When NaKSe [P4/nmm] is calculated with vdW-DF-cx, the orientationally averaged effective hole mass (harmonic average) is 1.418 m0, the C11 is 27.64 GPa, the C12 is 4.18 GPa, the C13 is 11.47 GPa and the C33 is 54.94 GPa.